Calculated properties

* amorphous 4:2:3 indium-gallium-zinc oxide, O atom (bonded to 2 In and 1 Zn; 2.53 Å from the defect) at an O vacancy (charge 0; the missing O was bonded to 1 In and 2 Ga; nearest metals Ga at 1.5 Å, In at 1.7 Å, Ga at 2.9 Å, In at 3.0 Å and Zn at 3.2 Å): LAK on r2SCAN geometries (remark: such values missed their lab check; a learned potential made the glass) ¹⁷O QCC (C_Q) 5.41 MHz
* low-density a-InGaZnO4 (ρ = 4.75 g/cm³), O atom (bonded to 1 In and 2 Ga at 1.86 to 2.05 Å), pristine structure from quench run 1: HSE06 on r2SCAN geometries (remark: such values missed their lab check; a learned potential made the glass) ¹⁷O QCC (C_Q) 6.13 MHz
* amorphous In-Ga mixed oxide with a molar In-to-Ga ratio of 3:1, O atom (of a hydroxyl; neighbours Ga at 1.92 Å (which has 4 O), Ga at 2.22 Å (5 O), In at 2.47 Å (4 O); H at 0.969 Å; 0.97 Å from the defect) at interstitial H (charge -1; as a hydroxyl; nearest metals Ga at 2.4 Å, Ga at 2.5 Å, In at 2.7 Å, Ga at 2.8 Å and In at 3.0 Å): r2SCAN (remark: such values missed their lab check; a learned potential made the glass; it may ionize in a larger cell; metals trap two of the electrons, and in HSE06 such forms are almost never as stable as charge +1; includes a lasting rearrangement of the glass) ¹⁷O QCC (C_Q) -6.42 MHz, asymmetry parameter η of the electric field gradient tensor 0.33
* amorphous 1:1:2 indium-gallium-zinc oxide, O atom (bonded to 2 Ga and 1 Zn; 2.77 Å from the defect) at interstitial H (charge -1; as H on metal; nearest metals Zn at 1.6 Å, Zn at 1.9 Å, Zn at 2.6 Å, Ga at 2.8 Å and Zn at 3.2 Å): r2SCAN (remark: such values missed their lab check; a learned potential made the glass; usually not the lowest form at this charge) ¹⁷O QCC (C_Q) -4.38 MHz, asymmetry parameter η of the electric field gradient tensor 0.63
* amorphous 2:2:1 indium-gallium-zinc oxide, O atom (bonded to 3 In and 1 Ga; 3.06 Å from the defect) at interstitial H (charge -1; as a hydroxyl; nearest metals Ga at 2.4 Å, In at 2.4 Å, Zn at 2.5 Å, Zn at 2.7 Å and In at 3.1 Å): r2SCAN (remark: such values missed their lab check; a learned potential made the glass; metals trap two of the electrons, and in HSE06 such forms are almost never as stable as charge +1; includes a lasting rearrangement of the glass) ¹⁷O QCC (C_Q) 1.20 MHz, asymmetry parameter η of the electric field gradient tensor 0.66
* amorphous In-Ga mixed oxide with a molar In-to-Ga ratio of 1:1, O atom (bonded to 2 In and 1 Ga at 1.80 to 2.13 Å), pristine structure from quench run 4: r2SCAN (remark: such values missed their lab check; a learned potential made the glass) ¹⁷O QCC (C_Q) 5.54 MHz, asymmetry parameter η of the electric field gradient tensor 0.27
* amorphous In-Ga-Zn oxide (In:Ga:Zn = 1:2:1), O atom (bonded to 1 In, 2 Ga and 1 Zn; 2.92 Å from the defect) at an O vacancy (charge 0; the missing O was bonded to 3 Ga; nearest metals Ga at 1.5 Å, Ga at 1.7 Å, Ga at 2.6 Å, Ga at 3.4 Å and Zn at 3.4 Å): r2SCAN (remark: such values missed their lab check; a learned potential made the glass) ¹⁷O QCC (C_Q) -2.13 MHz, asymmetry parameter η of the electric field gradient tensor 0.14
* amorphous 2:1:2 indium-gallium-zinc oxide, O atom (bonded to 1 Ga and 3 Zn; 3.01 Å from the defect) at interstitial H (charge +1; as a hydroxyl; nearest metals Ga at 2.3 Å, Ga at 2.5 Å, Zn at 2.7 Å, Ga at 3.3 Å and In at 3.3 Å): HSE06 on r2SCAN geometries (remark: such values missed their lab check; a learned potential made the glass; includes a lasting rearrangement of the glass) ¹⁷O QCC (C_Q) 2.63 MHz
* amorphous 5:1:3 indium-gallium-zinc oxide, O atom (bonded to 1 In and 3 Zn; 3.49 Å from the defect) at an O vacancy holding one H (charge +1; as H on metal; the missing O was bonded to 3 In and 1 Zn; nearest metals In at 2.0 Å, In at 2.4 Å, In at 2.5 Å, Zn at 2.9 Å and In at 3.4 Å): r2SCAN (remark: such values missed their lab check; a learned potential made the glass; the structure isn't a minimum in HSE06) ¹⁷O QCC (C_Q) 3.13 MHz, asymmetry parameter η of the electric field gradient tensor 0.38
* amorphous In-Zn mixed oxide with a molar In-to-Zn ratio of 5:1, O atom (bonded to 3 In; 2.24 Å from the defect) at an O vacancy holding two H (charge +2; as one H on metal and a hydroxyl; the missing O was bonded to 4 In and 1 Zn; nearest metals Zn at 2.0 Å, In at 2.3 Å, In at 2.6 Å, In at 2.7 Å and In at 2.8 Å): LAK on r2SCAN geometries (remark: such values missed their lab check; a learned potential made the glass) ¹⁷O QCC (C_Q) 2.61 MHz
* amorphous In-Ga-Zn oxide (In:Ga:Zn = 2:1:1), O atom (bonded to 1 In, 1 Ga and 1 Zn; 3.05 Å from the defect) at interstitial H (charge -1; as H on metal; nearest metals Zn at 1.5 Å, Ga at 2.1 Å, In at 2.6 Å, In at 3.2 Å and Ga at 3.5 Å): LAK on r2SCAN geometries (remark: such values missed their lab check; a learned potential made the glass; usually not the lowest form at this charge) ¹⁷O QCC (C_Q) 3.61 MHz
* amorphous 3:1:2 indium-gallium-zinc oxide, O atom (bonded to 2 In and 2 Zn; 2.98 Å from the defect) at interstitial H (charge -1; as a hydroxyl; nearest metals Ga at 2.3 Å, In at 2.7 Å, In at 2.7 Å, Zn at 3.1 Å and In at 3.2 Å): r2SCAN (remark: such values missed their lab check; a learned potential made the glass; metals trap two of the electrons, and in HSE06 such forms are almost never as stable as charge +1; includes a lasting rearrangement of the glass) ¹⁷O QCC (C_Q) 3.09 MHz, asymmetry parameter η of the electric field gradient tensor 0.07
* amorphous Ga-Zn mixed oxide with a molar Ga-to-Zn ratio of 2:1, O atom (bonded to 3 Ga at 1.82 to 2.20 Å), pristine structure from quench run 2: r2SCAN (remark: such values missed their lab check; a learned potential made the glass; the sign means little, as η is near 1) ¹⁷O QCC (C_Q) -4.69 MHz, asymmetry parameter η of the electric field gradient tensor 0.96
* amorphous 10:1:1 indium-gallium-zinc oxide, O atom (bonded to 4 In; 3.20 Å from the defect) at interstitial H (charge -1; as H on metal; nearest metals In at 1.8 Å, In at 2.1 Å, In at 2.9 Å, In at 2.9 Å and In at 3.2 Å): HSE06 on r2SCAN geometries (remark: such values missed their lab check; a learned potential made the glass; usually not the lowest form at this charge) ¹⁷O QCC (C_Q) 2.27 MHz
* amorphous Ga-Zn mixed oxide with a molar Ga-to-Zn ratio of 1:2, O atom (bonded to 1 Ga and 3 Zn; 3.01 Å from the defect) at interstitial H (charge -1; as a hydroxyl; nearest metals Zn at 2.5 Å, Zn at 2.7 Å, Zn at 2.8 Å, Ga at 2.9 Å and Ga at 3.0 Å): LAK on r2SCAN geometries (remark: such values missed their lab check; a learned potential made the glass; it may ionize in a larger cell; metals trap two of the electrons, and in HSE06 such forms are almost never as stable as charge +1) ¹⁷O QCC (C_Q) -1.55 MHz
* amorphous 3:1:1 indium-gallium-zinc oxide, O atom (bonded to 2 In and 1 Ga at 1.83 to 2.12 Å), pristine structure from quench run 3: LAK on r2SCAN geometries (remark: such values missed their lab check; a learned potential made the glass) ¹⁷O QCC (C_Q) 4.06 MHz
* amorphous 1:3:6 indium-gallium-zinc oxide, O atom (bonded to 1 Ga and 2 Zn; 3.40 Å from the defect) at interstitial H (charge -1; as H on metal; nearest metals Zn at 1.7 Å, Zn at 1.7 Å, Zn at 2.9 Å, Ga at 3.0 Å and Zn at 3.3 Å): r2SCAN (remark: such values missed their lab check; a learned potential made the glass; usually not the lowest form at this charge; includes a lasting rearrangement of the glass; the sign means little, as η is near 1) ¹⁷O QCC (C_Q) -4.13 MHz, asymmetry parameter η of the electric field gradient tensor 0.99
* amorphous 1:3:2 indium-gallium-zinc oxide, O atom (bonded to 3 Ga at 1.86 Å), pristine structure from quench run 1: r2SCAN with semicore states (remark: such values missed their lab check; a learned potential made the glass) ¹⁷O QCC (C_Q) 5.89 MHz
* amorphous In-Zn oxide (In:Zn = 1:5), O atom (bonded to 1 In and 3 Zn; 2.57 Å from the defect) at an O vacancy holding one H (charge +1; as H on metal; the missing O was bonded to 1 In and 3 Zn; nearest metals Zn at 1.9 Å, Zn at 2.0 Å, In at 2.4 Å, Zn at 2.8 Å and Zn at 3.1 Å): LAK on r2SCAN geometries (remark: such values missed their lab check; a learned potential made the glass; the sign means little, as η is near 1) ¹⁷O QCC (C_Q) 2.42 MHz
* amorphous In-Zn mixed oxide with a molar In-to-Zn ratio of 1:3, O atom (bonded to 1 In and 3 Zn; 3.69 Å from the defect) at interstitial H (charge +1; as a hydroxyl; nearest metals Zn at 2.5 Å, Zn at 2.5 Å, Zn at 2.6 Å, Zn at 2.6 Å and Zn at 2.6 Å): HSE06 on r2SCAN geometries (remark: such values missed their lab check; a learned potential made the glass; includes a lasting rearrangement of the glass) ¹⁷O QCC (C_Q) 2.48 MHz
* amorphous Ga2O3, O atom (bonded to 4 Ga; 3.69 Å from the defect) at interstitial H (charge -1; as H on metal; nearest metals Ga at 1.5 Å, Ga at 2.9 Å, Ga at 2.9 Å, Ga at 3.0 Å and Ga at 3.3 Å): HSE06 on r2SCAN geometries (remark: such values missed their lab check; a learned potential made the glass; usually not the lowest form at this charge) ¹⁷O QCC (C_Q) -4.63 MHz